{"formula": "InGaAl2N4", "sg": "C2/m", "case": "(010) surface, 7.5 Å film", "xc": "MGGAC", "electron affinity [eV]": 4.49}
{"formula": "triclinic La₂W₂O₉", "case": "La-site Ti (site 1 of 2), substitution level 1/4", "xc": "hybrid DFT (HSE06)", "computed widest gap near the Fermi level [eV]": 2.356, "computed gap between filled and empty levels [eV]": 2.356, "net spin moment of the cell [μB]": 1, "largest spin moment on one atom [μB]": 0.755}
{"formula": "V₅MnSi₂", "sg": "P4̄m2, #115", "case": "Si-site As, substitution level 1/8", "xc": "DFT-LDA", "remark": "doubtful: the average over energy may be far from the value at the Fermi level itself, and can even change the other way", "density of states within about 0.4 eV of the Fermi level [states/eV per atom]": 0.784}
{"formula": "ScZnGa₅", "sg": "P4/mmm, #123", "case": "neutral Zn-site vacancy, 28-site supercell, all Δμ = 0 relative to the elemental phases", "xc": "DFT (r2SCAN)", "formation energy [eV]": -0.47}